Computed values

When MoOCl4 adsorbed on a full inhibitor layer of trimethoxy(propyl)silane (bound by Si(nPr)(OMe)3 + H* → SiC5H13O2* + CH4O; 2.8 per nm²) on amorphous SiO2 with 4.1 OH per 100 Å² of surface (1.45 nm² cell) is calculated with transition-state theory on r2SCAN+rVV10 (remark: not checked against measurements; one patch of a glass that a learned potential made; the slab has a lower form; with estimated vibrations), the log10 of the rate constant of molecular desorption in s⁻¹ (250 °C) is 12.8.
We ran transition-state theory on optB88-vdW//r2SCAN+rVV10 on (cyclopentadienyl)tris(dimethylamido)hafnium adsorbed on a full inhibitor layer of butanoic acid (bound by nPrCOOH → C4H7O2* + ½ H2; 6.3 per nm²) on pristine Ru(0001) (1.57 nm² cell) (remark: not checked against measurements; with estimated vibrations) and found that its log10 of the rate constant of molecular desorption in s⁻¹ (150 °C) is 10.8 and its log10 of the rate constant of molecular desorption in s⁻¹ (250 °C) is 12.4.
When tetrakis(dimethylamido)hafnium adsorbed on a full inhibitor layer of 2,2,6,6-tetramethyl-3,5-heptanedione (enol) (bound by Hthd + OH* → C11H19O2* + H2O; 1.7 per nm²) on amorphous HfO2 with 6.7 OH per nm² (1.19 nm² cell) is calculated with transition-state theory on optB88-vdW//r2SCAN+rVV10 (remark: not checked against measurements; one patch of a glass that a learned potential made; with estimated vibrations), the log10 of the rate constant of molecular desorption in s⁻¹ (150 °C) is 9.5, the log10 of the rate constant of molecular desorption in s⁻¹ (250 °C) is 11.4 and the log10 of the rate constant of molecular desorption in s⁻¹ (350 °C) is 12.6.
When MoO2Cl2 adsorbed on a full inhibitor layer of butyltrihydroxysilane (bound by Si(nBu)(OH)3 + NH2* → SiC4H11O3* + NH3; 3.4 per nm²) on a-Si3N4 surface bearing 4.3 NH2 groups and 4.3 NH groups per nm² (1.16 nm² cell) is calculated with transition-state theory on r2SCAN+rVV10 (remark: not checked against measurements; one patch of a glass that a learned potential made; the slab has a lower form; with estimated vibrations), the log10 of the rate constant of molecular desorption in s⁻¹ (250 °C) is 12.3.
We ran transition-state theory on rev-vdW-DF2//r2SCAN+rVV10 on MoO2Cl2 adsorbed on a full inhibitor layer of ethanol (bound by EtOH → C2H5O* + ½ H2; 6.7 per nm²) on bare TiN(100) surface (1.78 nm² cell) (remark: not checked against measurements; its electronic state is in doubt; the adsorbed precursor is ionized, so this holds only at about one per cell; with estimated vibrations) and found that its log10 of the rate constant of molecular desorption in s⁻¹ (250 °C) is 12.4.
When tetrakis(dimethylamido)hafnium adsorbed on a full inhibitor layer of hexanethiol (bound by HexSH → C6H13S* + ½ H2; 6.1 per nm²), less one molecule per cell, on pristine Cu(111) (1.48 nm² cell) is calculated with transition-state theory on optB88-vdW//r2SCAN+rVV10 (remark: not checked against measurements; with estimated vibrations), the log10 of the rate constant of molecular desorption in s⁻¹ (150 °C) is 10.7 and the log10 of the rate constant of molecular desorption in s⁻¹ (250 °C) is 12.3.
When bis(acetylacetonato)dioxomolybdenum adsorbed on a full inhibitor layer of butanethiol (bound by BuSH → C4H9S* + ½ H2; 5.9 per nm²) on pristine Mo(110) (1.54 nm² cell) is calculated with transition-state theory on rev-vdW-DF2//r2SCAN+rVV10 (remark: not checked against measurements; with estimated vibrations), the log10 of the rate constant of molecular desorption in s⁻¹ (150 °C) is 11.7.
When tricarbonyl(trimethylenemethane)ruthenium adsorbed on a full inhibitor layer of butylphosphonic acid (bound by BuPO3H2 + OH* → PC4H10O3* + H2O; 5.4 per nm²) on amorphous Al2O3 with 7.2 OH per 100 Å² of surface (1.11 nm² cell) is calculated with transition-state theory on HSE06-D3(BJ)//r2SCAN+rVV10 (remark: not checked against measurements; one patch of a glass that a learned potential made; the reference layer relaxed to a lower form; the slab has a lower form; with estimated vibrations), the log10 of the rate constant of molecular desorption in s⁻¹ (150 °C) is 12.5.
When tetrakis(dimethylamido)zirconium adsorbed on a full inhibitor layer of acetylacetone (enol) (bound by Hacac → C5H7O2* + ½ H2; 2.7 per nm²), less one molecule per cell, on pristine W(110) (1.48 nm² cell) is calculated with transition-state theory on r2SCAN+rVV10 (remark: not checked against measurements; with estimated vibrations), the log10 of the rate constant of molecular desorption in s⁻¹ (150 °C) is 12.3.
We ran transition-state theory on HSE06-D3(BJ)//r2SCAN+rVV10 on AsH3 adsorbed on Si(100) (2×1) reconstructed surface with every dimer atom capped by one Cl (1.18 nm² cell) (remark: not checked against measurements) and found that its log10 of the rate constant of molecular desorption in s⁻¹ (150 °C) is 12.7, its log10 of the rate constant of molecular desorption in s⁻¹ (250 °C) is 12.9, its log10 of the rate constant of molecular desorption in s⁻¹ (350 °C) is 13.0 and its log10 of the rate constant of molecular desorption in s⁻¹ (450 °C) is 13.1.
We ran transition-state theory on rev-vdW-DF2//r2SCAN+rVV10 on bis(ethylcyclopentadienyl)ruthenium adsorbed on a full inhibitor layer of ethanol (bound by EtOH + OH* → C2H5O* + H2O; 4.5 per nm²) on hydroxylated ZrO2(-111) in the monoclinic phase, with 4.5 bridging OH/nm² (1.33 nm² cell) (remark: not checked against measurements; with estimated vibrations) and found that its log10 of the rate constant of molecular desorption in s⁻¹ (150 °C) is 12.4.